{"compound": "free-standing h-BN monolayer with one B vacancy, the 3 atoms bordering it swapped for O, plus one Ga adatom", "system": "where the adatom comes to rest", "method": "r2SCAN+rVV10", "Bader charge of Ga [e]": 0.08, "Hirshfeld moment of Ga [μB]": 0.74, "net spin moment [μB]": 1, "shortest Ga-O distance [Å]": 2.63}
{"compound": "dissociative electron capture by gaseous BCl2(OH) to form atomic chlorine and BCl(OH)⁻ (a loose cluster of fragments)", "method": "PBE0-D3(BJ)//ωB97X-D3(BJ)", "remark": "not checked against measurements", "thermochemical threshold energy at 0 K [eV]": 3.32}